Calculated properties

Q: What does r2SCAN+rVV10 give for HfS2 (R-3m) (at 300 K)?
A: The 3rd-order/2nd-order force ratio in percent for thermal displacements with classical statistics is 17, the percent 4-phonon contribution to τ⁻¹ of heat-carrying phonons is 7 and the wave-like tunneling share of κ_L in percent is 1.

Task: estimate the r²SCAN result for CoSbS (Pbca) (at 300 K).
Answer: 3rd-order/2nd-order force ratio in percent for thermal displacements with classical statistics 13, percent 4-phonon contribution to τ⁻¹ of heat-carrying phonons 2 and wave-like tunneling share of κ_L in percent 1

Task: estimate the r²SCAN result for ScHfTaO6 (P42nm) (at 600 K).
Answer: 3rd-order/2nd-order force ratio in percent for thermal displacements with classical statistics 20, percent 4-phonon contribution to τ⁻¹ of heat-carrying phonons 12 and wave-like tunneling share of κ_L in percent 16

Q: What does r²SCAN give for Ag3Ca2O6Ru (C2/m, No. 12) (T = 600 K)?
A: The 3rd-order/2nd-order force ratio in percent for thermal displacements with classical statistics is 26, the percent 4-phonon contribution to τ⁻¹ of heat-carrying phonons is 31 and the wave-like tunneling share of κ_L in percent is 13.